Computed values

An N atom (in C7H11HfN; bonded to 2 C and Hf; accepting an H bond from O) of the adsorbed product of the step O-H* + O-Hf(C5H5)(NMe2)2* → (O)2Hf(C5H5)(NMe2)* + HNMe2 (earlier: HfCp(NMe2)3 binds at O-H and loses NMe2 as HNMe2) on a-SiO₂ functionalized with OH at 4.1 groups/nm² (coverage 0.69 per nm²) was studied in PBEsol ΔSCF on r2SCAN+rVV10 geometries (remark: not checked against measurements; one small patch, and a learned potential made the glass; the surface is metastable, as it has a lower form; the product may have lower forms), where its N 1s CLS referenced to N bonded to 2 C and Hf in free CpHf(NMe2)3, average of 3 like atoms equals 0.96 eV.
Within r2SCAN+rVV10, the reaction O-H* + InMe2(dmp) → O-InMe(dmp)* + CH4 (first ligand exchange; dmp = 3-dimethylaminopropyl) on hydroxylated rutile SnO₂(110) with 4.7 terminal OH and 4.7 bridging OH per nm² (1.29 nm² cell) (remark: sensitive to the slab's thickness) is found to have a zero-point vibrational contribution to ΔE_ads in the pre-reaction state of 0.01 eV.
Within DD-RSH-CAM, Ca on Mg's site in MgAl2O4 spinel (Fd-3m) is found to have a ZPL of the conduction-band-to-defect transition (initial charge state +1) of 7.74 eV, a relaxation energy for electron capture in charge state +1 of 1.49 eV, an average phonon energy for electron capture in charge state +1 of 84 meV, a Huang–Rhys factor (lower bound) for electron capture in the +1 charge state of 17.8, a configuration-coordinate crossing-point barrier for electron capture by the +1 charge state of 6.52 eV and a vertical emission energy for radiative electron capture by the +1 state of 6.24 eV.
Within r2SCAN+rVV10//rev-vdW-DF2, SiH₃CH₃(ads) → CH₃(ads) + SiH₃(ads) on TaSi₂(10-12) (Si termination, I precoverage 6.5 nm⁻²) (1.53 nm² cell) (remark: the same calculation in rev-vdW-DF2 missed its lab check on clean surfaces' barriers; the surface itself rearranges; the layer rearranges into a higher form than its reference, and a lower one may exist; an adsorbed state may be short-lived; the barrier may be far too high, as the path may not begin at the reactant's lowest pose; the search may have missed a lower arrangement of the layer; only an estimate, as no saddle converged) is found to have a reverse barrier height, E_b,rev, from products at infinite separation on the surface of 0.53 eV.
An O atom (bonded to 2 In and 1 Ga; 3.81 Å from the defect) at an O vacancy holding one H (charge -1; as H on metal; the missing O was bonded to 2 Ga; nearest metals Ga at 1.4 Å, Ga at 1.7 Å, Ga at 2.6 Å, In at 2.9 Å and In at 3.5 Å) in amorphous In-Ga mixed oxide with a molar In-to-Ga ratio of 1:2 was studied in DFT (r2SCAN) (remark: not checked against measurements; a learned potential made the glass; metals trap two of the electrons, and in HSE06 such forms are almost never as stable as charge +1; without the cell's charged background, about 0.2 eV higher per unit of positive charge; with the core hole its sign may differ), where its initial-state contribution to the O 1s binding energy shift from the average over O atoms in the defect-free film equals -0.23 eV and its ΔE_B(O 1s, initial state) with respect to the same site in the defect-free cell equals -0.06 eV.
Within ωB97X-D3(BJ), TS(HfI₄ + Si₂Cl₆ → Hf(SiCl₃)I₃ + SiCl₃I, gas-phase silylation) (singlet path) is found to have a magnitude of the imaginary wavenumber of 105 cm-1, a length of the shorter additional bond between the reactants (Hf-Cl) of 2.71 Å, a Mayer BO (Hf-Cl, shorter additional reactant–reactant bond) of 0.39, a Hf–Cl bond length for the longer additional bond between the two reactants of 2.86 Å, a Mayer bond order of the longer additional Hf-Cl bond between the two reactants of 0.28 and a length of the extra hafnium-silicon bond connecting the two reaction partners of 3.23 Å.
Within DFT (r2SCAN), an Y atom occupying an Al lattice site paired with interstitial N in 2H-aluminum nitride (charge -3) is found to have a Bader charge of one N atom 1.1 Å from the defect center of -2.30 e, a Bader charge of one N atom 2.1 Å from the defect center of -2.32 e, a N Bader charge averaged over 2 atoms located 2.3 Å from the center of the defect of -2.28 e, an Al Bader charge averaged over 4 atoms located 2.3 Å from the center of the defect of 2.42 e, a N Bader charge averaged over 2 atoms located 3.0 Å from the center of the defect of -2.36 e and a Bader charge of one N atom 3.1 Å from the defect center of -2.39 e.
A Si-on-N antisite paired with a H interstitial defect in β-silicon nitride (on the N site with 3 Si neighbours at a mean 1.74 Å, net spin 1 μB at charge +1 and 0 μB at charge 0) was studied in DD-r2SCAN + one-dimensional multiphonon theory with HSE06 coupling (remark: one charge is never the lowest (negative U); from an extrapolated curve; such values missed their lab check badly, and real capture can be far faster), where its hole capture cross section by direct multiphonon emission at 300 K for the defect in charge state 0 equals 8.7e-17 cm².
the aqueous cleavage of the Ta-O bond of TaO(OH)2-OTaO(OH)2 (a cluster model of Ta2O5) by H2PO4⁻ (3 further explicit waters, etchant at 1 mol/L, a path on which the metal first binds the new group) was studied in ωB97M-V/SMD//B3LYP-D4 (remark: this method missed its lab check; the metal has fewer neighbors than in many solids, so may react far more easily than its film; the metal may hold too few waters; ωB97M-V's barriers on metals are below measured ones; forms with a further bridge, which can be much lower, were left out), where its gas-phase electronic energy term in the Gibbs free energy barrier ΔG‡ at 25 °C equals 85.5 kJ/mol, its continuum solvation component of the Gibbs free energy barrier at 25 °C equals -23.7 kJ/mol, its zero-point energy contribution to the Gibbs free energy of activation at 25 °C equals -2.2 kJ/mol, its ΔH‡_thermal (25 °C, excl. ZPE) equals -2.1 kJ/mol and its entropy correction (-TΔS) to the Gibbs activation energy at 25 °C equals 2.5 kJ/mol.
Within PBEsol on r2SCAN geometries, Ti impurity in RuSi (ruthenium monosilicide) (Pm-3m, no. 221) (rich limits set by the pure elements or spontaneous vacancies, ignoring other compounds) (remark: the same calculation in r2SCAN missed its lab check) is found to have an activation energy for Si-vacancy-mediated diffusion at equilibrium under Ru-rich conditions, referenced to the most stable site of 3.76 eV and a Si-rich equilibrium activation enthalpy of diffusion via V_Si, with its most stable site as the zero of energy of 4.68 eV.
PtF6 adsorbed on Si-terminated PtSi(011) (axes b < a < c) precovered with 5.7 I per nm² (1.58 nm² cell) was studied in rev-vdW-DF2 (remark: the surface itself rearranges; includes a transfer of charge that depends on the cell, and is probably overstated; an adsorbed state may be short-lived; only a state on top of the layer, and a chemisorbed one may have been missed), where its adsorbate net charge from Bader charge analysis equals -1.40 e, its adsorption-induced work function shift Δφ equals 1.79 eV and its highest harmonic vibrational frequency of the adsorbate equals 611 cm-1.
Within r2SCAN+rVV10, polar orthorhombic (Pca21) ZrO2 with Tm on 6.25% of the cation sites and compensating vacancies on 1.56% of the O sites (stress-free, one quasi-random Zr30Tm2O63 cell, single domain, axis 1 the long one and 3 along the polarization as counted from fluorite) is found to have a frozen-ion piezoelectric constant e33 of 0.61 C/m², an ionic contribution to the piezoelectric coefficient e33 of -2.08 C/m² and an elastic constant C33 without internal-strain relaxation of 417 GPa.
Within RPBE on rescaled r2SCAN geometries, an added argon atom in amorphous WN (mean over cells, most stable site half filled in equilibrium with ideal Ar gas) (remark: not checked against measurements; a most stable site has a host atom moved to another place, and a lower one may have been missed; a learned potential made the glass) is found to have a gas pressure at 25 °C as log₁₀(p/bar) of 77.0, a gas pressure at 100 °C as log₁₀(p/bar) of 62.9 and a gas pressure at 400 °C as log₁₀(p/bar) of 37.8.
Within HISS + one-dimensional multiphonon theory with HSE06 coupling, a Fe interstitial defect in alpha-alumina (net spin 2 μB at charge +2 and 3 μB at charge +1, in a metastable form at charge +2) (remark: a lower electronic state was found; other routes probably dominate; depends on where the coupling is taken; such values missed their lab check badly, and real capture can be far faster) is found to have a direct multiphonon-emission cross section for conduction-band electron capture at 300 K, q = +2 of 3.7e-22 cm².
the cleavage of the Ge–O bond by aqueous OH⁻ in the Ge(OH)₃-OGe(OH)₃ cluster model of GeO₂ (1 further explicit water, etchant at 1 mol/L, associative path) was studied in PBE0-D3(BJ)/SMD//B3LYP-D4 (remark: this method missed its lab check; with so few waters the barrier may be far off), where its ΔG‡ at 25 °C (maximum rise in G from the reactants or any prior minimum) equals 33.0 kJ/mol and its log10 k (Eyring, per bond, k in s⁻¹, 25 °C, 1 M etchant) equals 7.0.
Within DFT (r2SCAN), a substitutional Be atom in Ru (ruthenium) (P6₃/mmc, no. 194) (remark: not checked against measurements) is found to have a solution energy of Be relative to bulk Be of 0.49 eV.
the reaction Hf(CH3)(NH3)Cp2* → Hf(CH3)(NH2)Cp2* + H* on Hf/N-terminated HfN(100) was studied in harmonic transition-state theory on optB88-vdW//rev-vdW-DF2 (remark: the same calculation in rev-vdW-DF2 missed its lab check on barriers), where its log10 k_f(200 °C) in s⁻¹ equals 9.0, its log10 k_f(300 °C) in s⁻¹ equals 9.8, its log10 k_f(400 °C) in s⁻¹ equals 10.3 and its 300 °C reverse rate constant per site at unit coverages, log10(k/s⁻¹) equals -11.1.
Within PBEsol (partly with r2SCAN force constants) + T-matrix, a C atom occupying a Zr lattice site in m-zirconia (neutral, C relaxed off the site, like an interstitial beside a vacancy) (remark: not checked against measurements; the host's anharmonic force constants fit less well than usual) is found to have a lowest phonon resonance frequency (sharp or broad resonance) in the scattering phase shifts of 5.5 THz.
Within HSE06 on r2SCAN geometries, an O atom (bonded to 1 In, 1 Ga and 1 Zn; 2.86 Å from the defect) at an O vacancy holding one H (charge -1; as H on metal; the missing O was bonded to 2 In, 1 Ga and 1 Zn; nearest metals In at 2.1 Å, Zn at 2.1 Å, Ga at 2.3 Å, In at 2.9 Å and Ga at 3.4 Å) in amorphous indium gallium zinc oxide with an atomic ratio of In:Ga:Zn = 2:3:1 (remark: such values missed their lab check; a learned potential made the glass; it may ionize in a larger cell; metals trap two of the electrons, and in HSE06 such forms are almost never as stable as charge +1) is found to have a nuclear quadrupole coupling constant C_Q of ¹⁷O of 4.32 MHz.
A Zn atom (bonded to 4 O at 1.89 to 2.00 Å) in amorphous indium gallium zinc oxide with an atomic ratio of In:Ga:Zn = 2:1:3 (defect-free, quenched sample 5) was studied in DFT (r2SCAN) (remark: such values missed their lab check; a learned potential made the glass), where its ⁶⁷Zn C_Q equals -19.2 MHz and its asymmetry parameter of the nuclear quadrupole interaction equals 0.67.
Within G0W0@ωB97X-D3(BJ)//ωB97X-D3(BJ), gaseous ZnCpMe (name: (cyclopentadienyl)(methyl)zinc) (remark: not checked against measurements) is found to have an ionization energy of occupied level 2, counted from the highest, degenerate levels grouped of 10.0 eV, an ionization energy of occupied level 3, counted from the highest, degenerate levels grouped of 13.2 eV, an ionization energy of occupied level 4, counted from the highest, degenerate levels grouped of 13.8 eV, an ionization energy of occupied level 5, counted from the highest, degenerate levels grouped of 16.1 eV, an ionization energy of occupied level 6, counted from the highest, degenerate levels grouped of 16.4 eV and an ionization energy of occupied level 7, counted from the highest, degenerate levels grouped of 17.7 eV.
Within PBE0-D3(BJ)/SMD//B3LYP-D4, the aqueous cleavage of the Ge-Ge bond of GeH(OH)2-GeH3 (a cluster model of germanium) by OH⁻ with N(CH3)4⁺ (3 further explicit waters, etchant at 1 mol/L, its parts already together, associative path) (remark: this method missed its lab check) is found to have a ΔG(separated reactants → reactant complex) at 25 °C of 2.0 kJ/mol, a Gibbs free energy of the first transition state (Ge-O bond formation and 2 H transfers) relative to the separated reactants at 25 °C of 34.6 kJ/mol, a relative free energy ΔG of the adduct IM1 at 25 °C (separated reactants taken as zero) of 20.9 kJ/mol, a ΔG_TS2 (Ge-Ge breaking, T = 25 °C, relative to the free reactants) of 57.0 kJ/mol, a relative Gibbs energy ΔG of INT2 (bond cleaved, incoming group bound to the central atom, 25 °C, separated reactants as zero) of 43.8 kJ/mol and a Gibbs energy ΔG of transition state 3 (hydrogen transfer step) with respect to infinitely separated reactants at 25 °C of 63.1 kJ/mol.
[MoOCl₂(OH)₃]2- in aqueous media (octahedral, doublet) was studied in B3LYP-D4/C-PCM with 12 explicit outer waters, where its mean length of the Mo–Cl bonds equals 2.626 Å, its mean Mo=O distance equals 1.704 Å, its average Mo–OH bond length equals 1.989 Å, its number of solute–outer water hydrogen bonds with the solute as donor equals 3 and its n_HB accepted from outer-shell waters equals 11.
the gas-phase formation of SiH₃Br and AlH₂Br from SiH₂Br₂ and AlH₃ via ligand exchange was studied in ωB97X-D3(BJ), where its entropy change of the reaction at 298 K and 1 bar equals 10.1 J/(mol K) and its ZPE correction to ΔH_rxn equals 5.1 kJ/mol.
Within RPBE on r2SCAN geometries, Ptᵢ migration in NbC (niobium carbide) (Fm-3m, no. 225) (remark: not checked against measurements; the ideal crystal is unstable in this method) is found to have a barrier to long-range 3D migration of 3.03 eV, a dissolution energy of Pt at the rate-limiting saddle point (reference: bulk platinum) of 10.05 eV, a ΔE (true interstitial − most stable form, on a host atom's site) of 1.13 eV and a diffusion barrier between interstitial sites, excluding paths that rest on a host atom's site of 1.90 eV.
Fe_In at the In core of the 30° Shockley partial dislocation in InP (indium phosphide) (F-43m, no. 216) (Burgers vector 1/6⟨112⟩, line along ⟨110⟩, glide plane (111), core structure: glide set, with its core atoms paired along the line, one defect per 16.7 Å of line) was studied in HSE06 on r2SCAN geometries (remark: the same calculation in r2SCAN missed its lab check in Si; includes the potential of a charged line, which depends on the cell), where its E_b to the dislocation (E_b > 0 attractive), E_F − E_VBM = 0.83 eV equals 0.80 eV and its E_b to the dislocation (E_b > 0 attractive), E_F − E_VBM = 1.33 eV equals -0.08 eV.
An Al atom (in AlCl2; bonded to 2 Cl, and to Cl of the surface) of reacted AlMeCl2 (split into AlCl3 (with Cl from the slab, with no bond to the surface) and CH3 (on Si)) on Si(100)-(2×1), with one Cl on each dimer atom (coverage 0.85 per nm²) was studied in PBEsol ΔSCF on r2SCAN+rVV10 geometries (remark: not checked against measurements; other products may be lower), where its core-level Al 2p3/2 binding-energy shift (relative to Al bonded to C and 2 Cl in gaseous AlMeCl2) equals -0.60 eV.
Within LAK on r2SCAN geometries, bulk AlP (F-43m) in which 3.12% of the aluminum sites are occupied by carbon (impurity density 7.6×10²⁰ cm⁻³) (periodic array of neutral dopants, at the undoped r2SCAN lattice, no spin-orbit coupling) (remark: not checked against measurements; other states lie between the host-like edges) is found to have a computed change in E_g with doping (host-like valence edge to host-like conduction edge) of -0.040 eV.
the short-circuited Rh/o-Hf₀.₅Zr₀.₅O₂/Rh heterostructure (polar Pca2_1 phase, all layers (111)-oriented) (6 cation planes thick, ordered alloy, fcc Rh strained to fit the film, abrupt single-domain model, polarization counted from cubic fluorite, with 1/2 O added and 1/2 H added for each outermost cation at its top interface, polarized away from the top interface, planes counted from the interface that the polarization points away from) was studied in r2SCAN+rVV10 (remark: not checked against measurements), where its mean QTAIM charge of the cations in cation plane 1 equals 2.66 e, its mean QTAIM charge of the cations in cation plane 2 equals 2.67 e, its mean QTAIM charge of the cations in cation plane 3 equals 2.67 e, its mean QTAIM charge of the cations in cation plane 4 equals 2.67 e, its mean QTAIM charge of the cations in cation plane 5 equals 2.67 e and its mean QTAIM charge of the cations in cation plane 6 equals 2.54 e.
Within hybrid DFT (HSE06), a F atom occupying an O lattice site paired with a Zr atom occupying a Sc lattice site in bixbyite scandium oxide (in its lowest form at each charge) (remark: the supercell may bias an open shell's anisotropy; not checked against measurements) is found to have an ε(0/-1) − E_VBM at ΔV/V = -1.5% (hydrostatic) of 5.546 eV, an ε(0/-1) − E_VBM at ΔV/V = +1.5% (hydrostatic) of 5.457 eV, a charge transition level ε(0/-1) relative to the VBM at -2% biaxial strain in the (001) plane, most favorable defect orientation of 5.504 eV, a charge transition level ε(0/-1) relative to the VBM at +2% biaxial strain in the (001) plane, most favorable defect orientation of 5.352 eV, a (0/-1) charge transition level above the VBM at -1% strain under uniaxial stress along [110], most favorable defect orientation of 5.506 eV and a (0/-1) charge transition level above the VBM at +1% strain under uniaxial stress along [110], most favorable defect orientation of 5.468 eV.
the Mo_Ti substitutional defect at the (131) twin boundary in C54-type TiSi₂ (one solute atom per 0.73 nm², with a the shortest axis and c the longest) was studied in RPBE (remark: not checked against measurements), where its Δ(2γ_int) per solute atom in the Rice-Wang model, solute in the as-cleaved position (negative = embrittling) equals 0.36 eV.
Ga on Mg's site next to Sc on Mg's site in MgO (Fm-3m) (charge +1, spin 1/2, about C2v symmetry, nucleus: Mg with 6 O at 2.08 to 2.11 Å, 4.13 Å from the atom with the most spin, mean of 2 alike) was studied in PBEsol on HSE06 geometries (remark: this charge is never the stable one), where its C_Q(²⁵Mg) equals 0.81 MHz and its N↑ − N↓ in the atom's Voronoi cell equals 0.008 electrons.